Calculated properties

| Formula | Space group | System | Method | Remark | Result |
|---|---|---|---|---|---|
| Ge2Sc2Te5 | P-3m1 | As dopant on a Te site (next to 6 Ge), 1 in 20 | rev-vdW-DF2 | doubtful | length of lattice vector c 17.01 Å |
| AsCd2Cl | P3m1 | Cu dopant on a Cd site (3-fold site), under -1.2% of biaxial strain in the (0001) plane (on the ordered crystal's own axes), 25% Cu | DFT (PBE) | doubtful | length of lattice vector c 7.149 Å; relative change in volume per atom -0.295 % |
| hexagonal GeSb4Te7 | P-3m1 | Pb dopant on a Sb site (site 2 of 2), 1 in 12 | rev-vdW-DF2 | doubtful | length of lattice vector c 23.78 Å |
| FePtSi4 | R-3m | - | DFT (PBEsol) | doubtful | length of lattice vector c 20.38 Å |